First-principles data

Crystal	Case	Theory	Remark	Result
clean (100) facet of the cubic polymorph of TaN (distorted structure)	surface Ta atom (bonded to 5 N, and to As of the adsorbate; 0.6 Å below the adsorbate-free surface's top heavy atom) beside intact adsorbed AsH3, coverage 0.65 × 10¹⁴ cm⁻²	r²SCAN ΔSCF on r²SCAN+rVV10 geometries	its lab check passed, but had no case like this; the thin slab distorts; the surface is metastable, as it has a lower form; the slab is probably too thin, so it may be 0.4 eV off; its calibration, in a metal, may not carry over; at best metastable, as a reacted form is lower	binding energy of the Ta 4f7/2 photoemission line (zero at the Fermi level, calibrated using one measured line) 23.81 eV
adsorbate-free Ta(110)	surface Ta atom (bonded to 10 Ta, and to 2 Cl of the adsorbate; level with the adsorbate-free surface's top heavy atom) beside reacted WCl5 (split into ClW (on Ta) and 4 × Cl (on Ta)), coverage 0.81 × 10¹⁴ cm⁻²	r²SCAN ΔSCF on r²SCAN+rVV10 geometries	its lab check passed, but had no case like this; other products may be lower	binding energy of the Ta 4f7/2 photoemission line (zero at the Fermi level, calibrated using one measured line) 22.21 eV; Ta 4f7/2 binding energy shift relative to the substrate peak 0.64 eV; initial-state term of ΔEB(Ta 4f7/2) relative to the substrate line 0.75 eV; final-state relaxation term in BE(Ta 4f7/2) − BE(substrate Ta 4f7/2) -0.11 eV
OH-terminated amorphous Ta2O5 (4.7 OH nm⁻²)	surface Ta atom (bonded to 5 O, and to O of the adsorbate; 1.9 Å below the adsorbate-free surface's top heavy atom) beside intact adsorbed EtOH, coverage 0.79 × 10¹⁴ cm⁻²	r²SCAN ΔSCF on r²SCAN+rVV10 geometries	its lab check passed, but had no case like this; one small patch, and a learned potential made the glass; the surface is metastable, as it has a lower form; its calibration, in a metal, may not carry over; less sure for a transition metal in a compound	EB(Ta 4f7/2) (adsorbate-free surface E_vac = 0, calibrated to one experimental line) 31.44 eV
β-Si3N4(0001) with 6.0 OH and 6.0 NH per nm²	Ta atom (in C10H31N5Ta, which has no bond to the surface; bonded to 5 N) of reacted Ta(NMe2)5 (turned into C10H31N5Ta (with H from the slab, with no bond to the surface)), coverage 0.67 per nm²	HSE06 ΔSCF on r²SCAN+rVV10 geometries	its lab check passed, but had no case like this; the surface is metastable, as it has a lower form; its calibration, in a metal, may not carry over; other products may be lower; less sure for a transition metal in a compound	EB(Ta 4f7/2) (adsorbate-free surface E_vac = 0, calibrated to one experimental line) 30.95 eV